Computed values

compound, space group, system, theory, remark, result, measured
chalcopyrite cadmium germanium arsenide, -, -, r2SCAN, -, average volume per atom 25.2 Å3/atom, -
HfMnIrSn, "F-43m, No. 216", -, MACE-MPA-0 (machine-learned potential), -, arithmetic mean of the Voigt and Reuss shear moduli 35.43 GPa; modulus of elasticity (Hill average) 98.45 GPa; elastic stiffness coefficient c11 153.6 GPa; elastic stiffness coefficient c12 145.5 GPa; elastic stiffness coefficient c44 99.52 GPa; Poisson's ratio νH in the Hill approximation 0.389, -
Co5RhPt2, "P3m1, No. 156", -, PBEsol, -, average volume per atom 12.3 Å3/atom, -
Mg2CoPN4, I-42m, -, MACE-MPA-0 (machine-learned potential), -, average volume per atom 11.0 Å3/atom, -
Cu4CdHgBr8, Amm2, -, optB88-vdW, -, directionally averaged hole effective mass (harmonic mean) 0.652 mₑ, -
Ca4Ti3O10, I4/mmm, at 20 GPa, HSE06, -, average volume per atom 10.7 Å3/atom, -
ordered In0.4Ga0.6P, "Cm, No. 8", under uniaxial strain of -1.2% in the [010] direction, vdW-DF-cx, -, calculated Eg^dir 1.157 eV, "In0.4Ga0.6P (alloy, F-43m): band gap = 1.85 eV (approximate, 30-35 nm film made by In ion implantation into GaP(111) and annealing)"
TaMo3S7Te, "P3m1, No. 156", -, mBEEF, doubtful: it includes the strain energy of another functional's geometry, heat of formation -0.79 eV per atom, -
ScMn2Ga4, "I4/mmm, No. 139", -, r²SCAN+rVV10, -, net magnetization 0.78 μB per atom, -
Zr4NO, I41md, -3% uniaxial strain along [001], SCAN+rVV10, -, calculated band gap Eg 0.00 eV, -
ZnGa2SnO6, "R3, No. 146", -, PBEsol, -, average volume per atom 10.5 Å3/atom, -
MgLa2GeO6, R-3, "-3% biaxial strain in the (0001) plane, other dimensions held", TASK, -, me* 1.30 mₑ, -
BiTiO3, "R-3c, No. 167", -, PBEsol, -, electronic density of states near the Fermi level (within about 0.2 eV) 0.429 states/eV per atom, -
Ge2SiC, "R-3m, No. 166", 1 GPa, r²SCAN+rVV10, -, average volume per atom 17.6 Å3/atom, -
wolframite-type indium vanadate, "P2/c, No. 13", +2% equibiaxial strain in (100), optB88-vdW, -, me* 2.22 mₑ, -
PbMg4S3Se2, "I4mm, No. 107", -, HSE06, -, calculated Eg^dir 1.768 eV, -
CuMn2Se4, "C2/m, No. 12", -, PBEsol+SOC, -, magnitude of the largest atomic orbital magnetic moment 0.027 μ_B, -
Cs2NaVI6, "P-3m1, No. 164", -, r2SCAN, -, maximum spin magnetic moment on a single atom 2.048 μ_B, -
Cu2HgSiS2TeSe, "P1, No. 1", -, PET-OMAD-S (machine-learned potential), -, heat of formation -0.29 eV per atom, -
Pb2CdSn2S5, R-3m, -, HSE06, -, lattice parameter a 4.109 Å; unit-cell parameter c 50.11 Å; D_calc 6.284 g/cc; mean nearest-neighbour distance 2.885 Å; minimum first-shell distance around Sn 2.900 Å; first-shell Sn bond distance (max.) 2.906 Å, -
Bi2RuAlO6, "R-3, No. 148", +1.5% equibiaxial strain in (0001), LDA (VWN), -, electronic density of states near the Fermi level (within about 0.2 eV) 0.490 states/eV per atom; spin polarisation near the Fermi level -81.55 %; maximum spin magnetic moment on a single atom 0.662 μ_B, -
C6H4ClNO, "P21, No. 4", +2% equibiaxial strain in (100), rVV10, doubtful, directionally averaged hole effective mass (harmonic mean) 2.461 mₑ, -
Ca4Pd3Zn, Pmm2, on the lattice of Ca4Cu3Zn, r2SCAN, -, mean nearest-neighbour distance 2.817 Å; Pd-site bond length averaged over the 2 nearest neighbours 2.648 Å, -
ZrNb2WSe8, Pmm2, -, r²SCAN+D3(BJ), -, average volume per atom 22.5 Å3/atom, -